crystal & system & functional & remark & result \\
\hline
β-Si₃N₄(0001) surface with 6.0 NH₂/nm² and 6.0 NH/nm² & reaction N-SiH2Cl* + NH3 + NH3 → N-SiH2(NH2)* + NH3·HCl (co-reactant's ligand exchange; following N-H* + SiH2Cl2 → N-SiH2Cl* + HCl; the grafted Si is bonded to one NH of the surface), slab model with a 1.50 nm² lateral cell & r2SCAN+rVV10 & not checked against measurements & co-adsorption energy of both molecules before reaction (negative if bound) -0.67 eV; reaction energy (from the separated reactants to the adsorbed products, before desorption) -0.63 eV \\
α-cristobalite SiO₂(101) terminated by 4.9 non-geminal single silanol groups per nm² & reaction O-V(NMe2)3* + H2O + H2O → O-V(NMe2)2(OH)* + HNMe2 + H2O (co-reactant's ligand exchange; following O-H* + V(NMe2)4 → O-V(NMe2)3* + HNMe2; the grafted V is bonded to one O of the surface), slab model with a 1.63 nm² lateral cell & rev-vdW-DF2//r2SCAN+rVV10 & not checked against measurements; the reference surface isn't in its lowest form; the reference surface relaxed to a lower form & co-adsorption energy of both molecules before reaction (negative if bound) -0.52 eV; reaction energy (from the separated reactants to the separated products) -0.04 eV; reaction energy (from the separated reactants to the separated products, at the best site found) -0.32 eV; reaction energy (from the separated reactants to the adsorbed products, before desorption) -0.99 eV; desorption energy of both gaseous products 0.95 eV \\